{"formula": "In8Sn3", "sg": "C2/m", "case": "(1 1 0) facet, 13.0 Å thick film", "xc": "r2SCAN+D3(BJ)-ATM", "workfunction [eV]": 4.03}
{"formula": "MoPd2Au2", "sg": "P-3m1", "case": "(10-10) facet, 9.7 Å thick film", "xc": "vdW-DF3-opt2", "workfunction [eV]": 5.11}
{"formula": "BaAu2Sn", "sg": "R-3m", "case": "(10-10) facet, 8.2 Å thick film", "xc": "DFT-HSE06", "remark": "doubtful", "workfunction [eV]": 3.31}
{"formula": "SrIr2Si2", "case": "(100) film, about 8 Å thick (on the ordered crystal's own axes), with Co for the outermost Ir", "xc": "DFT-HSE06", "workfunction [eV]": 3.65}
{"formula": "InGaSSe", "sg": "P2/m", "case": "(1 0 0) facet, 9.4 Å thick film", "xc": "DFT (LDA)", "workfunction [eV]": 4.74}
{"formula": "Pd6AgZn2", "sg": "Fmmm", "case": "(0 0 1) facet, 12.0 Å thick film", "xc": "DFT-r2SCAN", "workfunction [eV]": 4.91}
{"formula": "Cu5In", "sg": "Cmmm", "case": "(1 0 0) facet, 7.6 Å thick film", "xc": "DFT-PBEsol", "workfunction [eV]": 4.51}
{"formula": "LaPdCuSn2", "sg": "P4/nmm", "case": "(100) surface, 4.5 Å film", "xc": "HISS", "workfunction [eV]": 4.30}
{"formula": "YbAu2", "sg": "I4/mmm", "case": "(110) surface, 7.8 Å film", "xc": "DFT-r2SCAN", "workfunction [eV]": 3.48}
{"formula": "Ca3Pt2Au", "sg": "Cmmm", "case": "(1 0 0) facet, 9.8 Å thick film", "xc": "DFT-PBEsol", "workfunction [eV]": 2.80}
{"formula": "TaWGe", "sg": "P-62m", "case": "(10-10) facet, 18.3 Å thick film", "xc": "v2-sregTM", "workfunction [eV]": 4.65}
{"formula": "BaAuIn3", "sg": "I4mm", "case": "(1 0 0) facet, 9.5 Å thick film", "xc": "r2SCAN+D3(BJ)", "workfunction [eV]": 3.49}
{"formula": "Ti2VSe6", "sg": "C2/m", "case": "two-dimensional structure, 1 monolayer", "xc": "HISS", "remark": "doubtful: this k-mesh is coarse for a metal", "workfunction [eV]": 6.31}
{"formula": "AuGeTe4", "case": "(100) film, about 10 Å thick (on the ordered crystal's own axes), with S for the outermost Te", "xc": "DFT-HSE06", "workfunction [eV]": 6.04}
{"formula": "Sc4FeTe", "sg": "C2/c", "case": "(0 0 1) facet, 10.1 Å thick film", "xc": "optB88-vdW", "workfunction [eV]": 2.76}
{"formula": "CmPd3", "sg": "Pm-3m", "case": "(111) surface, 4.7 Å film", "xc": "r2SCAN+SOC", "remark": "not the ground state", "workfunction [eV]": 3.90}
{"formula": "Fe2Co2Pd", "case": "(101) thin film, slab thickness of about 11 Å, surface indexed in the ordered cell", "xc": "N12", "workfunction [eV]": 4.04}
{"formula": "Mn3Ge2", "sg": "R-3m", "case": "(10-11) facet, 4.2 Å thick film", "xc": "DFT-r2SCAN", "remark": "doubtful", "workfunction [eV]": 4.25}
{"formula": "SmAgPb", "sg": "P63mc", "case": "(10-10) facet, 4.2 Å thick film", "xc": "DFT-PBEsol", "workfunction [eV]": 3.96}
{"formula": "Zr4AlAs", "sg": "P4/mcc", "case": "(101) surface, 8.4 Å film", "xc": "DFT-PBEsol", "workfunction [eV]": 3.62}
{"formula": "CoNiAs", "sg": "P-62m", "case": "(10-10) surface, 5.2 Å film", "xc": "SG4", "workfunction [eV]": 4.69}
{"formula": "RhPd", "sg": "P3m1", "case": "(11-20) facet, 8.1 Å thick film", "xc": "r2SCAN+SOC", "workfunction [eV]": 4.64}
{"formula": "Y3RhGa3Sn2", "sg": "P-62m", "case": "(10-10) facet, 12.4 Å thick film", "xc": "r2SCAN+SOC", "workfunction [eV]": 3.41}
{"formula": "LaNi2Ga", "sg": "P63/mmc", "case": "(10-10) facet, 7.2 Å thick film", "xc": "DFT-r2SCAN", "workfunction [eV]": 3.30}
{"formula": "Zn2ZrGe2", "sg": "Cmcm", "case": "(0 0 1) facet, 5.7 Å thick film", "xc": "HISS", "workfunction [eV]": 4.57}
{"formula": "LaIrSn3", "case": "(100) thin film, slab thickness of about 10 Å, surface indexed in the ordered cell", "xc": "DFT-PBEsol", "workfunction [eV]": 4.15}
{"formula": "TiVZn4", "sg": "P4/mmm", "case": "(1 1 0) facet, 9.6 Å thick film", "xc": "DFT-r2SCAN", "remark": "doubtful: the cell isn't fully relaxed", "workfunction [eV]": 4.15}
{"formula": "VMo4", "sg": "C2/m", "case": "(0 1 0) facet, 4.4 Å thick film", "xc": "DFT-HSE06", "workfunction [eV]": 4.53}
{"formula": "Ru2CoAl3", "sg": "P4/mmm", "case": "(1 0 1) facet, 11.1 Å thick film", "xc": "HISS", "remark": "doubtful: the cells may be in different spin or electronic states, so their differences needn't come from the stated change", "workfunction [eV]": 4.07}
{"formula": "CoPt2Pd", "sg": "P4/mmm", "case": "(1 1 0) facet, 7.6 Å thick film", "xc": "DFT-PBEsol", "workfunction [eV]": 5.30}
{"formula": "FeCo6Pd", "sg": "P3m1", "case": "(11-20) facet, 6.3 Å thick film", "xc": "DFT-r2SCAN", "workfunction [eV]": 4.43}
{"formula": "Mo4Rh5Zn", "sg": "P4/mmm", "case": "(1 0 1) facet, 5.4 Å thick film", "xc": "DFT-PBEsol", "workfunction [eV]": 4.34}